Simulation summary

Task: estimate the r²SCAN result for Ca4N2ClI (space group R-3m) (+2.4% biaxial strain in the (11-20) plane).
Answer: min. optical phonon freq. at Γ (imag. as negative) 56.73 cm^-1

Q: What does r²SCAN give for CoNi2Zn3 (space group #123)?
A: The ΔHf is -0.12 eV per atom.

Task: estimate the PET-OMat-S (machine-learned potential) result for MgHf2Au3 (space group #123) (at a pressure of 2.5 GPa).
Answer: volume per atom 18.6 Å^3/atom

Q: What does r²SCAN give for Nb5Hf (space group C2/m) (-1% uniaxial strain along [100])?
A: The volume per atom is 18.6 Å^3/atom.